DFT results

## TaNb2Ru9 (P-3m1), (0001) surface, 6.7 Å film
MACE-MPA-0 (machine-learned potential) results
surface energy: 2.29 J/m2

## h-GaTe, isolated sheet, layer number N = 1
SevenNet-0 (machine-learned potential) results
remark: doubtful: it includes the strain energy of another functional's geometry
formation energy: -0.39 eV/atom

## Ge3SSeTe (Cm), (010) surface plane, 10.0-Å-thick slab
PW91 results
surface energy: 0.22 J/m2

## W4S3O5, neutral V_O defect (site 3 of 4) in a sheet, 36-atom cell, μi = μi(pure element)
r²SCAN results
formation energy: 4.53 eV

## Ga2CS (Cm), neutral Ga interstitial, under +3.6% of biaxial strain in the (10-10) plane (on the ordered crystal's own axes), 32-atom cell, from the pure elements
PBEsol results
formation energy: 2.68 eV

## RuCo4 (C2/m), (001) surface plane, 15.8-Å-thick slab
PET-OMat-S (machine-learned potential) results
surface energy: 2.69 J/m2

## Zn3CdCl8 (R-3m)
HSE06@PBE results
calculated band gap: 5.35 eV

## Sn2GeSiO8 (Cmm2), neutral Si_Sn defect (site 2 of 2), 24-atom cell, μi = μi(pure element)
PBE results
formation energy: -1.76 eV

## IrPtO4 (Cmmm)
PBE+rVV10L results
density of states within about 0.2 eV of the Fermi level: 0.701 states/eV per atom

## NbWN2I2 (Cm), isolated sheet, 2 monolayers
LDA results
remark: doubtful
work function: 3.62 eV

## 4H-Ge, (0001) surface plane, H-terminated 13.2 Å slab
PBE results
ionization potential: 4.38 eV

## NiFe (R-3m), neutral V_Ni defect, supercell of 32 atoms
PBEsol results
mean outward shift of the defect site's first shell of neighbours: -0.023 Å
largest shift of a host atom: 0.039 Å